Co₃NiAl₄ [Im3̄m] | revTPSS (remark: doubtful: it includes the strain energy of another functional's geometry) | ΔH_mix relative to NiAl (Pm3̄m) and CoAl (Pm3̄m): 14.26 meV per atom